Simulation summary

Crystal	Space group	System	Theory	Remark	Result
monoclinic HfO$_2$	P2$_1$/c	Sn-H pair (Sn$_\text{Hf}$–H$_\text{i}$), M$_{tot}$ = 1 μ_B at q = 0, M$_{tot}$ = 0 μ_B at q = -1, metastable state at q = 0	DD-r2SCAN + one-dimensional multiphonon theory with HSE06 coupling	one charge is never the lowest (negative U); it has rearranged away from the named sites; one vibration describes it poorly; such values missed their lab check badly, and real capture can be far faster	direct multiphonon-emission cross section for conduction-band electron capture at room temperature, q = 0 2.1e-19 cm²
wurtzite GaN with Lu on 33.3% of the cation sites	-	(0001) film at 0% biaxial strain, one quasi-random Ga32Lu16N48 cell, uniform polarization reversal through the layered hexagonal structure	DFT-r2SCAN	the same calculation in r2SCAN+rVV10 missed its lab check; real films switch at far lower fields	E$_c$ (intrinsic, max. path slope, forward) 28.2 MV/cm; homogeneous-switching coercive field from the path's steepest slope, backward 28.4 MV/cm
α-cristobalite SiO$_2$(101) with 4.9 F per square nanometre, onto which 4.9 HF per square nanometre were added	-	recoil ejection of HF from the surface, single-trajectory MD, 1.106 eV outward-normal recoil of the intact HF, which has no covalent bonds to the surface and its F 1.21 Å below the highest atom, 1.63 nm² cell, 0 K	r2SCAN molecular dynamics	may be off, as the trajectory didn't conserve energy well	ΔE$_{pot}$ at 16.3 fs 0.04 eV; ΔE$_{pot}$ at 32.8 fs 0.14 eV; ΔE$_{pot}$ at 49.3 fs 0.29 eV; ΔE$_{pot}$ at 68.8 fs 0.47 eV; ΔE$_{pot}$ at 92.8 fs 0.63 eV; ΔE$_{pot}$ at 119.8 fs 0.74 eV
CF$_2$ on m-ZrO$_2$($\bar{1}$11) bearing 2.3 singly coordinated OH, 2.3 bridging OH and 2.3 molecular H$_2$O per nm²	-	molecular adsorption, coverage 0.75 nm⁻²	r2SCAN+rVV10	at best metastable, as a reacted form is lower in r2SCAN+rVV10; a bond of the surface opens	d$_{min}$(C_ads-Zr_surf) 2.25 Å; d$_{min}$(C_ads-O_surf) 1.32 Å; O-H(surf)···F hydrogen bond length (shortest, H···F) 1.60 Å; largest C-F bond length change upon adsorption 0.189 Å
amorphous mixed oxide of indium, gallium and zinc in the atomic proportions 3:1:1	-	In atom (neighbours O at 2.14, 2.17, 2.23, 2.26 and 2.35 Å; H at 1.85 Å; nearest metal Zn at 3.11 Å; 1.85 Å from the defect) at interstitial H (charge -1; as H on metal; nearest metals In at 1.8 Å, In at 2.0 Å, Ga at 3.2 Å, Zn at 3.3 Å and Ga at 3.5 Å)	DFT-r2SCAN	not checked against measurements; a learned potential made the glass; usually not the lowest form at this charge; without the cell's charged background, about 0.2 eV higher per unit of positive charge; with the core hole its sign may differ	In 1s XPS binding energy shift (initial-state approximation) referenced to the mean of all In sites in the defect-free film 0.08 eV; initial-state indium 1s core-electron binding energy minus that of the same atom without the defect -0.07 eV
indium zinc oxide (amorphous, 2 In per 1 Zn)	-	O atom (bonded to 3 In at 2.08 to 2.14 Å), defect-free, melt-quenched sample 7	r2SCAN with semicore states	such values missed their lab check; a learned potential made the glass	¹⁷O quadrupole coupling C_Q (eQV_zz/h) 4.82 MHz
Ge–Si bond cleavage in GeH$_2$(OH)-SiH$_3$ (SiGe cluster model) by OH⁻ and N(CH$_3$)$_4$⁺ in aqueous solution	-	microsolvated by 3 additional waters, 1 M etchant with its components preassociated, direct no-adduct channel other than the lowest identified	ωB97M-V/C-PCM//B3LYP-D4	this method missed its lab check; ωB97M-V's barriers for Ge and SiGe are far above those from measured etch rates	ΔG‡(25 °C, largest rise from reactants or any earlier minimum) 75.8 kJ mol⁻¹
amorphous In-Zn oxide (In:Zn = 1:2)	-	In atom (bonded to 6 O; 2.65 Å from the defect) at interstitial H (charge -1; as a hydroxyl; nearest metals Zn at 2.3 Å, Zn at 2.5 Å, In at 2.6 Å, In at 2.6 Å and In at 2.8 Å)	DFT-r2SCAN	not checked against measurements; a learned potential made the glass; it may ionize in a larger cell; metals trap two of the electrons, and in HSE06 such forms are almost never as stable as charge +1; includes a lasting rearrangement of the glass; without the cell's charged background, about 0.2 eV higher per unit of positive charge; with the core hole its sign may differ	In 1s XPS binding energy shift (initial-state approximation) referenced to the mean of all In sites in the defect-free film -0.23 eV; initial-state indium 1s core-electron binding energy minus that of the same atom without the defect 0.46 eV
the reaction Ru(CH2CHCHCH2)(PhEt)* → Ru(CH2CHCHCH)(PhEt)* + H* on Ru(0001) precovered with 7.5 O per nm²	-	1.59 nm² cell, PhEt: ethylbenzene	RPBE//rev-vdW-DF2	the barrier may be far too high, as the path may not begin at the reactant's lowest pose	E$_{TS}$ relative to the gas-phase reactant 1.68 eV; TS energy shift, covered minus clean surface, gas-referenced 1.83 eV
amorphous InGaZnO4 with 6.9 OH per nm²	-	N atom (in C8H19N2OW; bonded to C and W) of the adsorbed product of the step O-W(NtBu)2(NMe2)* + H2O → O-W(NtBu)2(OH)* + HNMe2 (earlier: W(NtBu)2(NMe2)2 binds at O-H and loses NMe2 as HNMe2), coverage 0.86 per nm²	r2SCAN ΔSCF on r2SCAN+rVV10 geometries	not checked against measurements; one small patch, and a learned potential made the glass; the surface is metastable, as it has a lower form; the product may have lower forms	core-level N 1s binding-energy shift (relative to N bonded to C and W in gaseous W(NtBu)2(NMe2)2) 0.31 eV; initial-state part of the N 1s shift (relative to N bonded to C and W in gaseous W(NtBu)2(NMe2)2) 1.06 eV; final-state (screening) part of the N 1s shift (relative to N bonded to C and W in gaseous W(NtBu)2(NMe2)2) -0.75 eV
InAs	F$\bar{4}$3m	(100) cleavage	DFT-r2SCAN	this method missed its lab check; the clean faces are a reconstruction, which may need heat to form; may depend on the slab's thickness; leaves out plastic flow and lattice trapping	lowest mode-I Griffith critical stress intensity K$_G$ among all crack-front directions 0.333 MPa m^0.5; maximum Griffith mode-I fracture toughness over crack-front directions 0.342 MPa m^0.5
ZB GaAs	-	Fe in an interstitial position (Fe$_\text{i}$), charge +1, spin 3/2, about C3v symmetry, nucleus: As with 4 Ga at 2.47 to 2.53 Å and 1 Fe at 2.78 Å, 2.78 Å from the atom with the most spin, mean of 3 alike	r2SCAN on HSE06 geometries	the isotropic part lacks core polarization; in a test radical the isotropic part was over 25% off the all-electron value	Fermi contact hyperfine constant of ⁷⁵As 32.3 MHz; ⁷⁵As anisotropic hyperfine constant b (A∥ = a + 2b) 1.87 MHz
gaseous WOCl4(thf)	-	name: tetrachlorooxo(tetrahydrofuran)tungsten	ωB97M-V//ωB97X-D3(BJ)	not checked against measurements	IE_ad 9.56 eV; vertical electron affinity (VEA) 3.15 eV; AEA 3.44 eV; vertical detachment energy of the anion 3.66 eV
SnS-structured monolayer SnSe	-	at -2% biaxial strain, in a form that is relaxed from a start with the two planes slid opposite ways, and the metals close together between the chalcogens, on the polar form's lattice	r2SCAN+rVV10	not checked against measurements	E$_{tot}$ w.r.t. the polar form 234.88 meV per 4-atom cell
hexagonal La$_2$O$_3$	P$\bar{3}$m1	Ge-N pair (Ge$_\text{La}$–N$_\text{O}$), charge 0, on the O site with 4 La at 2.37 to 2.45 Å, atom: N with 1 Ge at 1.80 Å and 3 La at 2.49 to 2.67 Å, part of the defect	HSE06 ΔSCF on r2SCAN geometries	such values missed their lab check	N 1s XPS chemical shift vs. N on the O site (q = -1) 1.25 eV
amorphous In-Ga-Zn oxide (In:Ga:Zn = 3:2:1)	-	O atom (bonded to 1 In and 2 Ga; 3.27 Å from the defect) at an O vacancy holding one H (charge -1; as H on metal; the missing O was bonded to 4 In; nearest metals In at 1.9 Å, In at 2.1 Å, In at 2.4 Å, In at 2.9 Å and Ga at 3.5 Å)	DFT-r2SCAN	such values missed their lab check; a learned potential made the glass; it may ionize in a larger cell; metals trap two of the electrons, and in HSE06 such forms are almost never as stable as charge +1	¹⁷O quadrupole coupling C_Q (eQV_zz/h) 3.73 MHz; asymmetry parameter of the nuclear quadrupole interaction 0.54
amorphous Ga-Zn oxide (Ga:Zn = 5:1)	-	O atom (bonded to 3 Ga; 2.90 Å from the defect) at interstitial H (charge +1; as a hydroxyl; nearest metals Ga at 2.4 Å, Ga at 2.5 Å, Ga at 2.7 Å, Ga at 3.1 Å and Ga at 3.4 Å)	HSE06 on r2SCAN geometries	such values missed their lab check; a learned potential made the glass; includes a lasting rearrangement of the glass	¹⁷O quadrupole coupling C_Q (eQV_zz/h) 5.52 MHz
cross-layer V_Se–S_Se complex in freestanding single-layer 2H-WSe$_2$	-	-	r2SCAN+rVV10	not checked against measurements	binding energy of the complex for neutral pair from neutral constituents (energy cost of separating the pair) 0.08 eV
HF$_2$⁻-induced Si–Si cleavage of SiF$_3$-SiH(SiH$_3$)$_2$ in water (cluster model for Si)	-	3 extra explicit H2O, [etchant] = 1 M, associative pathway	ωB97M-V/SMD//B3LYP-D4	this method missed its lab check	ΔG‡(25 °C, largest rise from reactants or any earlier minimum) 44.5 kJ mol⁻¹; log10 of the pseudo-first-order Eyring rate constant per bond in s⁻¹ at 25 °C and 1 mol/L etchant 5.0; per-bond log_10(k$_{TST}$/L mol⁻¹ s⁻¹) at 25 °C in the dilute limit 9.2
alpha-GaN	-	Mn-Si pair (Mn$_\text{Ga}$–Si$_\text{Ga}$), charge +1, spin 2, about Cs symmetry, nucleus: Mn with 4 N at 1.94 to 2.09 Å, part of the defect and with the most spin	DD-PBE0 on HSE06 geometries	-	net spin within the atom's Voronoi cell 3.782 electrons
surface reaction SiH$_3$N(CH$_3$)$_2$* → SiH$_2$N(CH$_3$)$_2$* + H* on the (110) face of CsCl-type RuSi with mixed Ru–Si termination and 3.1 preadsorbed PF$_3$ per nm²	-	lateral cell area: 0.97 nm²	r2SCAN+rVV10//rev-vdW-DF2	the same calculation in rev-vdW-DF2 missed its lab check on clean surfaces' barriers	forward barrier E$_a$,fwd, referenced to the adsorbed reactant 0.28 eV; E$_{TS}$ relative to the gas-phase reactant -1.44 eV; TS energy shift, covered minus clean surface, gas-referenced 0.71 eV
V at the Cu(111)‖3C-SiC(111) coincidence interface, SiC being Si-terminated	-	one impurity atom per 0.72 nm², near-coincidence match of 13:9 surface cells, in-plane rotation 13.9°, misfit accommodated by straining SiC -1.4% and -1.4%	DFT-r2SCAN	this method missed its lab check; an idealized interface, with no sites tried inside the SiC; the conductor would break within itself first; includes a transfer of charge that parted faces wouldn't have	solute-induced change in the work of separation per solute atom in the Rice-Wang model, solute on the SiC side after fracture (negative = embrittling) 0.21 eV; shift in the work of separation per unit interface area due to segregation, for cleavage leaving the solute on SiC 0.05 J/m2
the aqueous cleavage of the Si-N bond of SiF3-NHSiH3 (a cluster model of silicon nitride) by H2SO4	-	3 further explicit waters, etchant at 1 mol/L, its parts already together, associative path	PBE0-D3(BJ)/SMD//B3LYP-D4	this method missed its lab check; counts from a minimum that may not be reached; rough, as its top isn't a saddle; ωB97M-V's Si-N barriers are far below those from measured etch rates	overall free-energy barrier ΔG‡ (25 °C, largest climb from the reactants or any earlier minimum, even an off-pathway one) 49.9 kJ mol⁻¹; log10 of the reaction rate per bond in 1/s from the Eyring equation at 25 °C with the preassociated etchant complex at 1 M 4.1
initially clean Si(111)-(2×2) adatom–rest-atom surface after adsorption of 15.6 F atoms per nm²	-	removal of one surface atom as SiF4(g), A = 1.53 nm² per surface cell	rev-vdW-DF2//r2SCAN+rVV10	not checked against measurements; a rebuilt layer, which a real surface needn't reach; an upper bound	removal energy of the most easily removed site found, with surface species providing any ligands 2.08 eV
hydroxyl-covered (0001) face of alpha-Al$_2$O$_3$ with 15.3 bridged OH groups/nm²	-	those unreacted O-H bonds that were held in place (16 per cell) around the step O-H* + SiMe3Cl → O-SiMe3* + HCl, A$_{cell}$ = 1.4 nm²	finite-field PBEsol	not checked against measurements; each bond is taken as a local mode	ΣI_IR of their stretches (before the step, E ∥ surface normal) 85 km/mol
aqueous reaction H3PO4 + Sc(OH)2(NHScF2(H2O))(H2O) → ScF2(OP(O)(OH)2)(H2O) + Sc(OH)2(NH2)(H2O)	-	1 M undissociated species in pure water, implicit solvent only	ωB97M-V/C-PCM//B3LYP-D4	checked against only a few measurements	ΔG$_{rxn}$ at 25 °C -89.8 kJ mol⁻¹
conversion of [Hg(C$_2$H$_3$N$_3$)(H$_2$O)$_5$]²⁺ to [Hg(C$_2$H$_3$N$_3$)$_2$(H$_2$O)$_3$]²⁺ in water with uptake of one C$_2$H$_3$N$_3$ and loss of 2 H$_2$O	-	ligand, in any protonation state: 1,2,4-triazole	r2SCAN-D4/SMD//B3LYP-D4 with 12 explicit outer waters	the same calculation in ωB97M-V/SMD missed its lab check; the method's mean absolute error on like measurements is 2.9 log units	log10 of the complex formation constant at 25 °C 5.2
NH$_3$-assisted Si(OH)$_2$F-NHSiH$_3$ + H2O reaction (aqueous Si–N cleavage, silicon nitride cluster model)	-	3 extra explicit H2O, [etchant] = 1 M, associative pathway	PBE0-D3(BJ)/SMD//B3LYP-D4	this method missed its lab check; ωB97M-V's Si-N barriers are far below those from measured etch rates	ΔG‡(25 °C, largest rise from reactants or any earlier minimum) 39.6 kJ mol⁻¹; log10 of the pseudo-first-order Eyring rate constant per bond in s⁻¹ at 25 °C and 1 mol/L etchant 5.9
reaction [Bi(C$_2$H$_3$O$_2$)(H$_2$O)$_6$]²⁺ + C$_2$H$_3$O$_2$⁻ ⇌ [Bi(C$_2$H$_3$O$_2$)$_2$(H$_2$O)$_5$]⁺ + H$_2$O in aqueous solution	-	ligand, in any protonation state: acetate	r2SCAN-D4/SMD//B3LYP-D4 with 12 explicit outer waters	the same calculation in ωB97M-V/SMD missed its lab check; the method's mean absolute error on like measurements is 2.9 log units; a structure keeps a stray imaginary mode	log10 of the complex formation constant at 25 °C 4.3
2L GeI$_2$ with antiparallel AbC-AcB stacking order	-	atomic planes listed from the bottom, A/B/C for anions and a/b/c for cations	rev-vdW-DF2 with spin-orbit coupling	not checked against measurements	atom-averaged electrostatic potential of the upper layer minus that of the lower layer 9.6 mV
interstitial H near SiO$_2$ on Si-strained Si$_{0.75}$Ge$_{0.25}$(110)	-	9.4 Å deep in Si$_{0.75}$Ge$_{0.25}$ (interface 2), coordination 1 Ge + 1 Si in charge state +1, 1 Si in charge state -1	DFT-HSE06	one site in one model; a metastable level; includes a wider rearrangement of the stack; its depth differs with its charge; this method missed its lab check; includes rebonding	ε$_{vert}$(-1→0) − E$_{VBM}$(Si$_{0.75}$Ge$_{0.25}$) 0.01 eV; E$_{rel}$ (q: -1 → 0, after the vertical transition) 0.30 eV; mass-weighted distortion ΔQ (0/-1) 23.9 amu^½ Å
W(CH3)Br4* + H* → WBr4* + CH4* step on the (110) surface of W	-	-	r2SCAN+rVV10//rev-vdW-DF2	this method puts whole depositions too far uphill	reaction energy with each species adsorbed separately 0.05 eV